Simulation summary

Q: What does r²SCAN give for a neutral interstitial boron atom in Pt3Cu4 in R3 (Pt-rich limit, 28-atom supercell)?
A: The formation enthalpy is 0.3 eV.

Task: estimate the SCAN result for ordered MgSe0.5Te0.5 (11-20) in R-3m (thickness t = 10.0 Å) (remark: doubtful: it includes the strain energy of another functional's geometry).
Answer: surface energy γ 0.7 J/m²

Task: estimate the HSEsol result for niobium-site copper in 1T-niobium disulphide (1 of 9 replaced).
Answer: N(E) within ~0.4 eV of E_F 0.335 states/eV per atom

Task: estimate the PBEsol+U result for a neutral rubidium vacancy (12-fold site) in Rb3Mn2Br7 in I4/mmm (periodic cell with 24 atoms) (remark: not the ground state).
Answer: calculated largest spacing between adjacent energy levels near the Fermi level 2.258 eV and calculated HOMO-LUMO gap 0.000 eV

Q: What does r²SCAN give for antimony-site silicon in La3SbO3 in P-1 (1 of 4 replaced)?
A: The cell parameter a is 4.036 Å, the unit cell dimension b is 7.291 Å, the c lattice constant is 11.17 Å, the mean dopant-site bond length (CN = 21) is 3.791 Å and the volume change per atom is -0.552 %.

Task: estimate the r²SCAN result for a neutral Ag-on-Mo antisite in Nb3Mo3AgAl in R3 (32-atom cell).
Answer: mean outward NN displacement Δr around the defect 0.037 Å and largest host-atom relaxation distance 0.145 Å

Task: estimate the GGA-PBEsol result for a neutral germanium-on-palladium antisite in Sc3Mn2PdGe3 in Amm2 (periodic cell with 36 atoms) (remark: not the ground state).
Answer: N(E) within ~0.4 eV of E_F 0.702 states/eV per atom, spin polarisation near the Fermi level -23.91 %, net spin magnetization integrated over the cell 15.98 μ_B and largest atomic spin magnetic moment 2.242 μ_B

Task: estimate the GGA-PBEsol result for Pt8Te in I4/mmm.
Answer: N(E) within ~0.2 eV of E_F 0.927 states/eV per atom, G_H 55.44 GPa, E_VRH 154.8 GPa, elastic constant C11 328.6 GPa, elastic constant C12 192.1 GPa and elastic constant C13 226.7 GPa

Task: estimate the TASK result for a 2D sheet of CoTeI in P21/m (2 ML).
Answer: valence band maximum below the vacuum level 4.9 eV

Q: What does r²SCAN give for VCo3 in P63/mmc?
A: The N(E) within ~0.4 eV of E_F is 0.814 states/eV per atom.

Task: estimate the LDA result for Ru4Al7Sb in P-1 (two dopants in close proximity) (remark: doubtful: it includes the strain energy of another functional's geometry).
Answer: defect–defect interaction energy (negative if attractive) -0.288 eV

Q: What does LDA give for Bi6O3GeS5 in Cm (two dopants in close proximity) (remark: doubtful: it includes the strain energy of another functional's geometry)?
A: The defect–defect interaction energy (negative if attractive) is -1.481 eV.